First-principles data

crystal; symmetry; system; method; remark; result
Y2AgGa9; P4/mmm, #123; neutral gallium vacancy defect (site 3 of 4), calculated in a cell of 24 atoms; DFT-r2SCAN; -; "average displacement of first-nearest-neighbor atoms away from the defect site -0.052 angstrom; largest displacement magnitude among host-lattice atoms 0.321 angstrom"
GdAlO3; Imma; neutral Gd vacancy, 40-atom cell; DFT-PBEsol; -; "average displacement of first-nearest-neighbor atoms away from the defect site 0.173 angstrom; largest displacement magnitude among host-lattice atoms 0.175 angstrom"
ordered Cd0.5Hg0.5Te; P21/c, #14; neutral mercury on the cadmium site, calculated in a cell of 32 atoms; rVV10; -; "average displacement of first-nearest-neighbor atoms away from the defect site 0.026 angstrom; largest displacement magnitude among host-lattice atoms 0.040 angstrom"
Cd2HgZn3Te6; Pm, #6; neutral cadmium vacancy defect (site 1 of 2), calculated in a cell of 24 atoms; DFT-r2SCAN; -; "average displacement of first-nearest-neighbor atoms away from the defect site -0.201 angstrom; largest displacement magnitude among host-lattice atoms 0.243 angstrom"
Mn6FeGaN2; Fm-3m; neutral Ga-on-Fe antisite, 40-atom cell; DFT-r2SCAN; -; "average displacement of first-nearest-neighbor atoms away from the defect site 0.040 angstrom; largest displacement magnitude among host-lattice atoms 0.040 angstrom"
YSc4InN6; P3m1, #156; neutral nitrogen vacancy defect (site 1 of 6), calculated in a cell of 36 atoms; DFT-r2SCAN; -; "average displacement of first-nearest-neighbor atoms away from the defect site 0.113 angstrom; largest displacement magnitude among host-lattice atoms 0.118 angstrom"
MgIn9Ga2; P4/mmm, #123; neutral indium vacancy defect (site 3 of 4), calculated in a cell of 24 atoms; DFT-PBEsol; -; "average displacement of first-nearest-neighbor atoms away from the defect site -0.070 angstrom; largest displacement magnitude among host-lattice atoms 0.503 angstrom"
ordered LaP0.8Sb0.2; C2/m, #12; neutral lanthanum vacancy defect (next to 5 P and 1 Sb), calculated in a cell of 30 atoms; DFT-r2SCAN; -; "average displacement of first-nearest-neighbor atoms away from the defect site 0.103 angstrom; largest displacement magnitude among host-lattice atoms 0.291 angstrom"
Ni3Au2CuSn6; P-31m, #162; neutral nickel on the gold site, calculated in a cell of 36 atoms; DFT-r2SCAN; -; "average displacement of first-nearest-neighbor atoms away from the defect site -0.122 angstrom; largest displacement magnitude among host-lattice atoms 0.154 angstrom"
La6PtSe3S2; P-1; neutral Pt-on-La antisite (next to 2 Pt, 1 S and 3 Se), 36-atom cell; DFT-r2SCAN; -; "average displacement of first-nearest-neighbor atoms away from the defect site 0.074 angstrom; largest displacement magnitude among host-lattice atoms 0.210 angstrom"
Pt11In5; P2/m, #10; neutral platinum on the indium site (next to 12 Pt), calculated in a cell of 32 atoms; DFT-r2SCAN; -; "average displacement of first-nearest-neighbor atoms away from the defect site -0.024 angstrom; largest displacement magnitude among host-lattice atoms 0.043 angstrom"
BaScIrO6; P312, #149; neutral oxygen vacancy defect, calculated in a cell of 27 atoms; DFT-r2SCAN; -; "average displacement of first-nearest-neighbor atoms away from the defect site 0.329 angstrom; largest displacement magnitude among host-lattice atoms 0.530 angstrom"
Ba2La4As3N2; I4/mmm, #139; neutral nitrogen vacancy defect, calculated in a cell of 33 atoms; DFT-r2SCAN; -; "average displacement of first-nearest-neighbor atoms away from the defect site 0.098 angstrom; largest displacement magnitude among host-lattice atoms 0.160 angstrom"
MoRh2Al; P4/mmm; neutral Mo vacancy, 32-atom cell; DFT-r2SCAN; -; "average displacement of first-nearest-neighbor atoms away from the defect site -0.011 angstrom; largest displacement magnitude among host-lattice atoms 0.033 angstrom"
Ba2Pt8As; Cm, #8; neutral platinum vacancy defect (next to 1 As and 7 Pt), calculated in a cell of 33 atoms; DFT-r2SCAN; -; "average displacement of first-nearest-neighbor atoms away from the defect site 0.032 angstrom; largest displacement magnitude among host-lattice atoms 0.113 angstrom"
Ti2Ta2CoAl7; Imm2, #44; neutral titanium vacancy defect (site 1 of 2), calculated in a cell of 24 atoms; DFT-r2SCAN; -; "average displacement of first-nearest-neighbor atoms away from the defect site -0.026 angstrom; largest displacement magnitude among host-lattice atoms 0.194 angstrom"
ordered Hf0.75Zr0.25O2; P-42m, #111; neutral zirconium on the hafnium site (site 1 of 2), calculated in a cell of 24 atoms; DFT-HSE06; -; "average displacement of first-nearest-neighbor atoms away from the defect site 0.005 angstrom; largest displacement magnitude among host-lattice atoms 0.006 angstrom"
Zr2TiN2; C2/m, #12; neutral nitrogen vacancy defect (next to 2 Ti and 4 Zr), calculated in a cell of 30 atoms; DFT-r2SCAN; -; "average displacement of first-nearest-neighbor atoms away from the defect site 0.043 angstrom; largest displacement magnitude among host-lattice atoms 0.174 angstrom"
CoPd5As; P4/mmm, #123; neutral palladium vacancy defect (11-fold site), calculated in a cell of 28 atoms; DFT-PBEsol; -; "average displacement of first-nearest-neighbor atoms away from the defect site -0.039 angstrom; largest displacement magnitude among host-lattice atoms 0.145 angstrom"
La3Te2S; P-3m1; neutral La vacancy (next to 6 Te), 24-atom cell; DFT-r2SCAN; -; "average displacement of first-nearest-neighbor atoms away from the defect site -0.054 angstrom; largest displacement magnitude among host-lattice atoms 0.054 angstrom"
ordered In0.75Ga0.25As; R3m, #160; neutral gallium vacancy defect (site 1 of 2), calculated in a cell of 48 atoms; DFT-r2SCAN; -; "average displacement of first-nearest-neighbor atoms away from the defect site -0.154 angstrom; largest displacement magnitude among host-lattice atoms 0.560 angstrom"
Cs5H4Br; C2/m; neutral H vacancy (site 1 of 2), 30-atom cell; DFT-r2SCAN; -; "average displacement of first-nearest-neighbor atoms away from the defect site 0.161 angstrom; largest displacement magnitude among host-lattice atoms 0.243 angstrom"
Al2BP2As; P3m1, #156; neutral boron vacancy defect, calculated in a cell of 54 atoms; DFT-r2SCAN; doubtful: the result may have an error that comes from the set-up or the analysis; average displacement of first-nearest-neighbor atoms away from the defect site -0.310 angstrom
In5Ga3As4Sb4; P1; neutral As vacancy (site 3 of 4), 32-atom cell; DFT-r2SCAN; -; "average displacement of first-nearest-neighbor atoms away from the defect site -0.268 angstrom; largest displacement magnitude among host-lattice atoms 0.731 angstrom"